{"compound": "a-In-Zn-O (cation ratio In:Zn = 1:2)", "system": "In atom (bonded to 5 O; 3.38 Å from the defect) at an O vacancy with one H 2.5 Å away (charge -1; as H on metal; the missing O was bonded to 1 In and 3 Zn; the metals nearest to the vacant site are In at 1.6 Å, Zn at 1.8 Å, Zn at 1.8 Å, Zn at 2.1 Å and In at 3.4 Å)", "method": "LAK on r2SCAN geometries", "remark": "such values missed their lab check, which had only other elements; a learned potential made the glass; it may ionize in a larger cell; metals trap two of the electrons, and in HSE06 such forms are almost never as stable as charge +1", "QCC C_Q for In-115 [MHz]": -265}
{"compound": "In-Ga-Zn oxide (amorphous, 5:1:3 metal atomic ratio)", "system": "In atom (bonded to 5 O and 1 H; to 6 O without the defect; 1.84 Å from the defect) at an O vacancy holding one H (charge -1; as H on metal; the missing O was bonded to 4 In; nearest metals In at 1.7 Å, In at 1.8 Å, In at 2.2 Å, In at 2.4 Å and Zn at 3.2 Å)", "method": "LAK on r2SCAN geometries", "remark": "such values missed their lab check, which had only other elements; a learned potential made the glass; it may ionize in a larger cell; metals trap two of the electrons, and in HSE06 such forms are almost never as stable as charge +1", "QCC C_Q for In-115 [MHz]": 225}
{"compound": "cubic BN", "system": "Pt at an interstitial site (Pt_i), at the global minimum of its migration energy profile", "method": "DFT-PBEsol", "remark": "not checked against measurements", "lowest principal elastic dipole moment at charge 0 (positive sign: defect expands the lattice) [eV]": 45.7, "intermediate principal elastic dipole component, charge 0 (sign convention: positive = expansive) [eV]": 47.8, "largest principal value of the elastic dipole tensor in charge state 0 (positive for lattice expansion) [eV]": 78.0}
{"compound": "wurtzite AlN", "space_group": "P63mc", "system": "Hf on Al's site next to Sc on Al's site, in its lowest form at each charge", "method": "DFT-HSE06", "remark": "its two charges lie on unlike sites or axes; not checked against measurements", "(+1/0) donor level above the valence band [eV]": 4.42, "linear pressure coefficient of ε(+1/0) − E_VBM [meV/GPa]": 12, "pressure coefficient of EC − ε(+1/0) [meV/GPa]": 32}
{"compound": "amorphous SiO2 slab carrying 4.1 F atoms per nm² of surface", "system": "etch step (*O)3SiF + CF4(g) → (*O)2SiF2 + *OCF3 (CF4 breaking the Si-O back bond), central Si with r(Si–F) = 1.56 Å and r(Si–O) = 1.61, 1.62, 1.64 Å before reaction, scissile bond 1.64 Å, A_cell = 1.45 nm²", "method": "r2SCAN+rVV10", "remark": "one patch of a glass that a learned potential made; one site of one small amorphous model; the surface is metastable, as it has a lower form; charges from the smooth valence density", "net Bader charge on the atoms originating from the gas at the transition state [e]": -0.05, "sum of the Bader charges of the atoms from the gas phase (products adsorbed) [e]": -0.27}
{"compound": "diamond cubic Si", "space_group": "Fd-3m", "system": "Au on Si's site next to interstitial Cr, charge +1, spin 1, about C3v symmetry, nucleus: Cr with 9 Si at 2.49 to 2.77 Å and 1 Au at 2.59 Å, part of the defect and with the most spin", "method": "r2SCAN on HSE06 geometries", "remark": "transition-metal guests' couplings missed their lab check; may be spin-contaminated; the orbital term is left out, and may be large; in a test radical the isotropic part was over 25% off the all-electron value", "⁵³Cr isotropic HFCC a_iso [MHz]": 18.7, "anisotropic hyperfine constant b of ⁵³Cr (A∥ = a + 2b) [MHz]": 2.86}
{"compound": "In-Ga-Zn oxide (amorphous, 2:3:1 metal atomic ratio)", "system": "In atom (bonded to 6 O; 2.71 Å from the defect) at interstitial H (charge +1; as a hydroxyl; nearest metals Ga at 2.6 Å, Ga at 2.6 Å, In at 2.7 Å, Zn at 2.8 Å and Ga at 2.8 Å)", "method": "DFT-r2SCAN", "remark": "such values missed their lab check, which had only other elements; a learned potential made the glass; includes a lasting rearrangement of the glass", "QCC C_Q for In-115 [MHz]": 142, "asymmetry ηQ of the quadrupole coupling tensor": 0.28}
{"compound": "wurtzite GaN", "space_group": "P63mc", "system": "Mg–Zn complex (Mg_Ga–Zn_Ga), charge 0, spin 1, about Cs symmetry, nucleus: Ga with 4 N at 1.92 to 1.95 Å, 1.92 Å from the atom with the most spin, mean of 2 alike", "method": "DD-PBE0 on HSE06 geometries", "remark": "probably depends on the cell's size", "nuclear quadrupole coupling constant (NQCC) of gallium-69 [MHz]": 4.70, "N↑ − N↓ in the atom's Voronoi cell [electrons]": -0.005}
{"compound": "Si3H8 on Ru/Si-terminated RuSi(110) (CsCl type) with 12.3 F/nm² precoverage", "system": "slab area 0.97 × 10⁻¹⁴ cm² per cell", "method": "rev-vdW-DF2", "remark": "the surface itself rearranges; the layer rearranges into a lower form than its reference; an adsorbed state may be short-lived; it may split as it lands; the layer has a lower arrangement that the search missed; may include a further rebuilding of the surface", "shortest adsorbate-to-substrate Si–Ru bond distance [angstrom]": 2.51, "shortest adsorbate-to-substrate H–Ru bond distance [angstrom]": 1.65, "maximum Si–H bond distance in the adsorbate [angstrom]": 1.80, "longest Si-Si bond length in the adsorbate [angstrom]": 2.38}
{"compound": "the aqueous cleavage of the Si-N bond of Si(CH3)(OH)2-NHSiH3 (a cluster model of SiCN) by water (helped by NH3)", "system": "3 further explicit waters, etchant at 1 mol/L, associative path", "method": "r2SCAN-D4/SMD//B3LYP-D4", "remark": "this method missed its lab check; in ωB97M-V/SMD it lies below a neighboring minimum, so is no barrier from that side", "relative Gibbs energy of TS3 (Si-N scission, 25 °C, separated reactants = 0) [kJ mol⁻¹]": 35.5}
{"compound": "H/Ge(100)-(2×1) with H-Ge-Ge-H dimers", "system": "etch step (*Ge)2(*GeH)Ge(NH2) + HF(g) → (*Ge)2GeF(NH2) + *GeH2 (HF breaking the Ge-Ge dimer bond), simulation box with 1.28 nm² in-plane area", "method": "HSE06-D3(BJ)//r2SCAN+rVV10", "remark": "r2SCAN+rVV10 missed its lab check on barriers; a higher saddle may lie on the way", "intrinsic activation barrier (referenced to the adsorbed reactants) [eV]": 1.61, "transition state energy ETS referenced to the free reactants [eV]": 0.90, "energy barrier for the reverse reaction [eV]": 1.37}
{"compound": "OH-terminated m-ZrO2(001) (7.5 bridging OH nm⁻²)", "system": "C atom (in C6H16HfN2; bonded to 3 H and C; C-C 1.52 Å) of the adsorbed product of the step O-H* + O-Hf(NEtMe)3* → (O)2Hf(NEtMe)2* + HNEtMe (earlier: Hf(NEtMe)4 binds at O-H and loses NEtMe as HNEtMe), coverage = 0.93/nm2", "method": "HSE06 ΔSCF on r2SCAN+rVV10 geometries", "remark": "its lab check passed, but had no case like this; the product may have lower forms", "C 1s BE (vs. E_vac of the adsorbate-free surface, one-point calibration to experiment) [eV]": 290.17}
{"compound": "AlCl3* → AlCl2* + Cl* on Al/Co-terminated CoAl(110) with 6.6 Cl/nm² preadsorbed", "system": "slab area 0.91 × 10⁻¹⁴ cm² per cell", "method": "RPBE//rev-vdW-DF2", "remark": "the layer rearranges into a higher form than its reference, and a lower one may exist; an adsorbed state may be short-lived; the saddle has no imaginary mode on a rigid slab; the reactant is unbound in this method, so this means little", "transition-state energy relative to the adsorbed reactant [eV]": 0.75}
{"compound": "amorphous In-Zn oxide (In:Zn = 5:1)", "system": "In atom (bonded to 5 O; to 6 O without the defect; 2.86 Å from the defect) at an O vacancy (charge +2; the missing O was bonded to 3 In and 1 Zn; nearest metals Zn at 1.3 Å, In at 2.3 Å, In at 2.4 Å, In at 2.9 Å and Zn at 3.2 Å)", "method": "DFT-r2SCAN", "remark": "such values missed their lab check, which had only other elements; a learned potential made the glass; includes a lasting rearrangement of the glass", "QCC C_Q for In-115 [MHz]": 196, "asymmetry ηQ of the quadrupole coupling tensor": 0.41}
{"compound": "dmbd release from adsorbed Ru(dmbd)(CO)3, Ru(dmbd)(CO)3* → Ru(CO)3* + dmbd*, on Ru(0001) at a NH precoverage of 3.8 nm⁻²", "system": "1.59 nm² cell, dmbd: 2,3-dimethylbutadiene", "method": "harmonic transition-state theory on r2SCAN+rVV10//rev-vdW-DF2", "remark": "the same calculation in rev-vdW-DF2 missed its lab check on clean surfaces' barriers; a ligand is bound by another atom than usual; a lower path may have been missed; only an estimate, as no saddle converged; may be too fast, as any rise to the separated fragments isn't counted", "200 °C forward rate constant, log10(k/s⁻¹)": -6.2, "300 °C forward rate constant, log10(k/s⁻¹)": -2.7, "400 °C forward rate constant, log10(k/s⁻¹)": -0.3}
{"compound": "hydroxylated hexagonal La2O3(0001), with 10.0 OH per nm²", "system": "reaction O-Ti(NMe2)3* + H2O → O-Ti(NMe2)2(OH)* + HNMe2 (co-reactant's ligand exchange; following O-H* + Ti(NMe2)4 → O-Ti(NMe2)3* + HNMe2; the grafted Ti is bonded to one O and one OH of the surface), 1.20 nm² cell", "method": "HSE06-D3(BJ)//r2SCAN+rVV10", "remark": "r2SCAN+rVV10 missed its lab check on barriers; the barrier may be largely the molecule's release from another site", "transition-state energy relative to the adsorbed state [eV]": 0.15, "relative energy of the transition state (zero = separated reactants) [eV]": -0.48, "reverse barrier (largest rise from a minimum to a saddle) [eV]": 0.15, "max(Ej − Ei) over all states i and later states j of the reaction path, including the desorbed state [eV]": 0.20}